r2SCAN molecular dynamics gives one impact of a neutral 50 eV Ar atom on α-cristobalite SiO2(101) with 4.9 OCH3 per nm² (incident along the normal, on a line that passes 2.00 Å from H 1.9 Å above the top and 1.51 Å from H 0.6 Å above the top, slab at 0 K, depths below the host's highest atom, negative above it) (remark: one trajectory, not a mean) a potential energy gain after 0.8 fs of -0.01 eV, a potential energy gain after 5 fs of 0.03 eV, a potential energy gain after 9.2 fs of 0.28 eV, a potential energy gain after 13.4 fs of 0.90 eV, a potential energy gain after 17.6 fs of 1.90 eV and a potential energy gain after 21.9 fs of 3.01 eV.
r2SCAN molecular dynamics predicts that the recoil ejection of ZrF from the surface of fluorinated monoclinic ZrO₂(1̄11) at a coverage of 18.0 F nm⁻² (kick along the outward normal to the group ZrF as a whole, which has 3 Zr-O and 4 Zr-F bonds to the surface and whose Zr lies 1.80 Å below the highest atom, 1.33 nm² cell at 0 K, one trajectory after a recoil of 15.45 eV) has a potential energy gain after 98.34 fs of 8.34 eV, a potential energy gain after 119.46 fs of 8.09 eV, a potential energy gain after 143.12 fs of 8.38 eV, a potential energy gain after 166.72 fs of 8.26 eV and a potential energy gain after 194.8 fs of 8.66 eV.
r2SCAN molecular dynamics gives one impact of a neutral 25 eV F atom on monoclinic-phase HfO₂(1̄11) without adsorbates (incident along the normal, on a line that passes 0.80 Å from O 1.2 Å below the top and 1.59 Å from Hf 1.2 Å below the top, slab at 0 K, depths below the host's highest atom, negative above it) (remark: one trajectory, not a mean) a potential energy gain after 0.6 fs of -0.24 eV, a potential energy gain after 4.5 fs of -0.43 eV, a potential energy gain after 8.4 fs of -0.66 eV, a potential energy gain after 12.3 fs of -0.77 eV, a potential energy gain after 16.3 fs of 2.78 eV and a potential energy gain after 21.2 fs of 9.46 eV.
r2SCAN molecular dynamics gives the recoil ejection of SiF from the surface of dimerized Si(100) (2×1) carrying 0.8 F atoms/nm² on former Cl sites of an adlayer of one Cl per dimer atom (kick along the outward normal to the group SiF as a whole, which has 3 Si-Si bonds to the surface and whose Si lies 1.95 Å below the highest atom, 1.18 nm² cell at 0 K, one trajectory after a recoil of 8.288 eV) a potential energy gain after 9.09 fs of 1.00 eV, a potential energy gain after 19.07 fs of 2.98 eV, a potential energy gain after 31.17 fs of 4.70 eV, a potential energy gain after 46.39 fs of 5.28 eV, a potential energy gain after 64.98 fs of 5.75 eV and a potential energy gain after 82.83 fs of 6.13 eV.
r2SCAN molecular dynamics gives the recoil ejection of Br from the surface of p(2×2)-reconstructed Ge(100) slab (initially adsorbate-free, tilted dimers) with HBr added at an areal density of 0.8 nm⁻² (kick along the outward normal to the Br atom, which has 1 Br-Ge bond to the surface and is outermost, 1.28 nm² cell at 0 K, one trajectory after a recoil of 3.839 eV) a potential energy gain after 18.39 fs of 0.68 eV, a potential energy gain after 38.19 fs of 1.49 eV, a potential energy gain after 60.19 fs of 2.11 eV, a potential energy gain after 90.99 fs of 2.70 eV and a potential energy gain after 126.19 fs of 2.96 eV.
r2SCAN molecular dynamics gives one impact of a neutral 25 eV Ar atom on β-Si₃N₄(0001) carrying 6.0 nm⁻² F and 6.0 nm⁻² NH (incident along the normal, on a line that passes 0.15 Å from H 0.7 Å above the top and 0.52 Å from N 0.2 Å below the top, slab at 0 K, depths below the host's highest atom, negative above it) (remark: one trajectory, not a mean) a potential energy gain after 1.2 fs of -0.03 eV, a potential energy gain after 7.1 fs of 0.04 eV, a potential energy gain after 13 fs of 0.99 eV, a potential energy gain after 19 fs of 4.97 eV, a potential energy gain after 26.7 fs of 11.44 eV and a potential energy gain after 27.6 fs of 11.66 eV.
r2SCAN molecular dynamics predicts that one impact of a neutral 25 eV Ar atom on bare Si0.5Ge0.5(100), with buckled dimers (p(2×2)) (incident along the normal, on a line that passes 0.80 Å from Ge at the top and 1.81 Å from Ge 1.5 Å below the top, slab at 0 K, depths below the host's highest atom, negative above it) (remark: one trajectory, not a mean) has a potential energy gain after 520.4 fs of 8.85 eV.
r2SCAN molecular dynamics predicts that the recoil ejection of TiCl2 from the surface of TiN(100) with 3 Cl substituted for each N at 2.8 per nm², from the bare surface (kick along the outward normal to the group TiCl2 as a whole with ligands that it shared with its neighbours, which has 3 Ti-N and 5 Cl-Ti bonds to the surface and whose Ti lies 2.69 Å below the highest atom, 0.71 nm² cell at 0 K, one trajectory after a recoil of 11.29 eV) has a potential energy gain after 133.52 fs of 6.68 eV, a potential energy gain after 161.01 fs of 6.53 eV, a potential energy gain after 191.89 fs of 6.70 eV, a potential energy gain after 227.66 fs of 7.04 eV, a potential energy gain after 269.77 fs of 6.90 eV and a potential energy gain after 320.02 fs of 6.91 eV.
r2SCAN molecular dynamics predicts that the recoil ejection of Mo from the surface of monolayer MoS₂ containing Cl_S substitutional defects at 2.9 nm⁻² (kick along the outward normal to the Mo atom, which has 4 Mo-S and 2 Mo-Cl bonds to the surface and lies 1.90 Å below the highest atom, 1.40 nm² cell at 0 K, one trajectory after a recoil of 12.14 eV) has a potential energy gain after 140.9 fs of 7.71 eV, a potential energy gain after 174.57 fs of 8.13 eV, a potential energy gain after 211.35 fs of 7.73 eV, a potential energy gain after 307.38 fs of 7.85 eV, a potential energy gain after 369.62 fs of 8.40 eV and a potential energy gain after 407.02 fs of 7.34 eV.
r2SCAN molecular dynamics predicts that the recoil ejection of AlF from the surface of reconstructed variant of F-bearing amorphous Al₂O₃ (kick along the outward normal to the group AlF as a whole with ligands that it shared with its neighbours, which has 3 Al-O and 1 F-Al bonds to the surface and whose Al lies 2.74 Å below the highest atom, 1.11 nm² cell at 0 K, one trajectory after a recoil of 20.1 eV) (remark: a learned potential made the glass) has a potential energy gain after 57.46 fs of 11.56 eV, a potential energy gain after 72.03 fs of 13.43 eV, a potential energy gain after 97.56 fs of 13.18 eV and a potential energy gain after 132.38 fs of 12.63 eV.
r2SCAN molecular dynamics gives the recoil ejection of Cu from the surface of (111)-oriented copper with 6.1 × 10¹⁴ hydrogen atoms/cm² added to its bare surface (kick along the outward normal to the Cu atom, which has 9 Cu-Cu and 2 Cu-H bonds to the surface and lies 0.94 Å below the highest atom, 0.66 nm² cell at 0 K, one trajectory after a recoil of 5.279 eV) a potential energy gain after 134.28 fs of 4.69 eV and a potential energy gain after 181.59 fs of 4.66 eV.
r2SCAN molecular dynamics predicts that the recoil ejection of Al2Cl6 from the surface of (111)-oriented aluminum with 14.5 × 10¹⁴ chlorine atoms/cm² added to its bare surface (kick along the outward normal to the group Al2Cl6 as a whole, which has 1 Al-Cl bond to the surface and whose Al lies 1.21 Å below the highest atom, 0.83 nm² cell at 0 K, one trajectory after a recoil of 4.544 eV) (remark: the fragment may still share charge with the slab where its flight was stopped) has a potential energy gain after 31.23 fs of 0.51 eV, a potential energy gain after 62.4 fs of 0.95 eV, a potential energy gain after 101.36 fs of 1.18 eV, a potential energy gain after 140.32 fs of 1.49 eV, a potential energy gain after 179.27 fs of 1.88 eV and a potential energy gain after 222.13 fs of 1.87 eV.